Simulation summary

CuCo (11-20) surface (P-6m2, no. 187), 6.2 Å film; DFT (PBEsol); net magnetic moment μ 0.86 μB/atom
In<sub>6</sub>Au<sub>6</sub>Zr<sub>3</sub>Hf (Fmm2, no. 42); DFT (PBE); lattice constant a 8.617 Å; lattice parameter b 8.617 Å; cell length c 17.65 Å